* a 4-atom Pd cluster on monolayer 1T-HfS2, unreacted with the surface: HSE06+D3(BJ)//r²SCAN+rVV10 (remark: the same calculation in r2SCAN+rVV10 missed its lab check) ΔE(upright or heaped − flat-lying) 1.53 eV
* a 4-atom Pd cluster on bare NiAl(110), unreacted with the surface: RPBE (remark: the same calculation in r2SCAN+rVV10 missed its lab check; a larger cell may hold a lower, longer shape) ΔE(upright or heaped − flat-lying) 1.46 eV
* Mn6 cluster on Ta(110), not reacted with the substrate: DFT (PBEsol) (remark: the same calculation in r2SCAN+rVV10 missed its lab check; its magnetic state differs between methods) ΔE(upright or heaped − flat-lying) 1.13 eV
* nickel cluster (n = 3) on a bare TiC(100) substrate, not reacted with the substrate: RPBE (remark: the same calculation in r2SCAN+rVV10 missed its lab check) ΔE(upright or heaped − flat-lying) 1.29 eV
* Cu_3 cluster on TiN(111) with NH at 100% of the next-layer N sites, not reacted with the substrate: RPBE (remark: the same calculation in r2SCAN+rVV10 missed its lab check; another search's cluster is lower in this method; an idealized termination) ΔE(upright or heaped − flat-lying) -1.53 eV
* cluster of 3 Ta atoms on α-cristobalite SiO2(101) terminated by 2.4 OSi(CH3)3 and 2.4 OH groups per square nanometer, not reacted with the substrate: rev-vdW-DF2 (remark: the same calculation in r2SCAN+rVV10 missed its lab check; may include a change of the surface itself; an atom lies within the surface; rests on an intact structure that is metastable against reacting with the surface; the flat form may be barely stable, or a saddle; the flat form isn't level) ΔE(upright or heaped − flat-lying) -0.27 eV
* supported Bi_2 cluster on θ-TaN(0001) terminated by a complete NH layer at the next N positions, not reacted with the substrate: DFT (PBEsol) (remark: the same calculation in r2SCAN+rVV10 missed its lab check; an idealized termination) ΔE(upright or heaped − flat-lying) 0.10 eV
* Al_4/1T-SnS2 (monolayer), not reacted with the substrate: HSE06+D3(BJ)//r²SCAN+rVV10 (remark: the same calculation in r2SCAN+rVV10 missed its lab check; rests on an intact structure that is metastable against reacting with the surface; the flat form isn't level) ΔE(upright or heaped − flat-lying) 1.28 eV
* niobium cluster (n = 5) on a bare RuAl(110) substrate, not reacted with the substrate: RPBE (remark: the same calculation in r2SCAN+rVV10 missed its lab check) ΔE(upright or heaped − flat-lying) 0.80 eV
* 2-atom bismuth cluster on an unsupported MoS2 monolayer with one out of 16 upper-layer S atoms missing, not reacted with the substrate: r²SCAN+rVV10 (remark: this method missed its lab check; the flat form isn't level) ΔE(upright or heaped − flat-lying) 0.04 eV
* Mn4 cluster on Rh(111), not reacted with the substrate: DFT (PBEsol) (remark: the same calculation in r2SCAN+rVV10 missed its lab check) ΔE(upright or heaped − flat-lying) 1.89 eV
* 3-atom Fe nanocluster on ML h-BN, not reacted with the substrate: DFT (PBEsol) (remark: the same calculation in r2SCAN+rVV10 missed its lab check) ΔE(upright or heaped − flat-lying) 0.71 eV
* Pd_5 cluster supported on a MoTe2 monolayer, not reacted with the substrate: r²SCAN+rVV10 (remark: this method missed its lab check) ΔE(upright or heaped − flat-lying) -0.07 eV
* a 4-atom Sb cluster on W(110), with half a layer of O in threefold hollows (2×1), unreacted with the surface: DFT (PBEsol) (remark: the same calculation in r2SCAN+rVV10 missed its lab check; a larger cell may hold a lower, longer shape; the flat form isn't level) ΔE(upright or heaped − flat-lying) 0.91 eV
* adsorbed 6-atom Ru cluster on hydroxylated monoclinic-phase HfO2(-111) carrying 2.3 terminal and 2.3 bridging OH per nm², not reacted with the substrate: r²SCAN+rVV10 (remark: this method missed its lab check; rests on an intact structure that is metastable against reacting with the surface; the flat form may be barely stable, or a saddle; the flat form isn't level) ΔE(upright or heaped − flat-lying) -3.13 eV
* copper cluster (n = 2) on a bare monoclinic-phase WO3(001) substrate, not reacted with the substrate: HSE06+D3(BJ)//r²SCAN+rVV10 (remark: the same calculation in r2SCAN+rVV10 missed its lab check; the two forms lie at unlike depths, so it's no preference of shape; the program warned about an electronic state) ΔE(upright or heaped − flat-lying) 1.46 eV
* a 3-atom Ta cluster on β-Si3N4(10-10) with 4.5 NH2 and 4.5 NH per nm², unreacted with the surface: rev-vdW-DF2 (remark: the same calculation in r2SCAN+rVV10 missed its lab check; may include a change of the surface itself; rests on an intact structure that is metastable against reacting with the surface; the flat form isn't level) ΔE(upright or heaped − flat-lying) 0.90 eV
* a 4-atom Pd cluster on monolayer 1T-PtSe2, unreacted with the surface: rev-vdW-DF2 (remark: the same calculation in r2SCAN+rVV10 missed its lab check) ΔE(upright or heaped − flat-lying) 0.22 eV
* a 6-atom Zn cluster on monolayer MoSe2, unreacted with the surface: r²SCAN+rVV10 (remark: this method missed its lab check; a larger cell may hold a lower, longer shape) ΔE(upright or heaped − flat-lying) 0.28 eV
* Pd6 cluster on Pt(111), not reacted with the substrate: r²SCAN+rVV10 (remark: this method missed its lab check; the program warned about an electronic state) ΔE(upright or heaped − flat-lying) 0.84 eV
* cluster of 3 indium atoms on the otherwise adsorbate-free (110) face of rutile TiO2, not reacted with the substrate: r²SCAN+rVV10 (remark: this method missed its lab check; depends on the slab's thickness) ΔE(upright or heaped − flat-lying) 0.62 eV
* antimony cluster (n = 5) on a bare RuO2(110) substrate, not reacted with the substrate: r²SCAN+rVV10 (remark: this method missed its lab check; the slab's magnetism may be an artefact) ΔE(upright or heaped − flat-lying) 0.72 eV
* cluster of 6 antimony atoms on a bare (10-10)-oriented wurtzite ZnO substrate, not reacted with the substrate: rev-vdW-DF2 (remark: the same calculation in r2SCAN+rVV10 missed its lab check; a larger cell may hold a lower, longer shape; the flat form isn't level) ΔE(upright or heaped − flat-lying) 0.04 eV
* a 4-atom Mn cluster on bare MgO(100), unreacted with the surface: HSE06+D3(BJ)//r²SCAN+rVV10 (remark: the same calculation in r2SCAN+rVV10 missed its lab check) ΔE(upright or heaped − flat-lying) 0.20 eV